{"formula": "SbGaF6", "sg": "R-3", "xc": "G0W0+BSE", "binding energy of the lowest direct exciton [eV]": 0.928, "energy of the lowest bright exciton [eV]": 5.782, "refractive index at 589 nm with excitons": 1.723}
{"formula": "RbCo3O6", "sg": "C2/m, No. 12", "xc": "BEEF-vdW", "net magnetic moment [μB/atom]": 0.20}